Calculated properties

DFT (PBEsol) gives Tl₂SBr₂Cl₄ in I4/mmm a ΔHf of -0.58 eV atom⁻¹. MACE-MPA-0 (machine-learned potential) predicts that In₂CuGa₃O₆ in C2/m has a ΔHf of -1.46 eV atom⁻¹. DFT (r2SCAN) predicts that BaSbAs in P2₁/m has a ΔHf of -0.95 eV atom⁻¹. hybrid DFT (HSE06) gives SrAl₂Ga₂S₇ in P1̄ a ΔHf of -1.24 eV atom⁻¹. DFT (PBEsol) predicts that Mg₂Cd₃ZnO₆ in C2 has a ΔHf of -1.55 eV atom⁻¹. DFT (PBEsol) predicts that K₂Na₂SeTe in P4mm has a ΔHf of -1.02 eV atom⁻¹. DFT (r2SCAN) gives AgSb₃ in R3̄m a ΔHf of 0.12 eV atom⁻¹. WC predicts that PtGe2 in Fm-3m has a ΔHf of -0.35 eV atom⁻¹.